[PET-OMat-S (machine-learned potential)] Cs₂Mg₂SbBi (space group P4mm, no. 99): Voigt–Reuss–Hill shear modulus = 10.84 GPa, Young's modulus (Voigt–Reuss–Hill average) = 26.31 GPa, second-order elastic constant C11 = 38.79 GPa, second-order elastic constant C12 = 6.81 GPa, second-order elastic constant C13 = 9.14 GPa, second-order elastic constant C33 = 17.86 GPa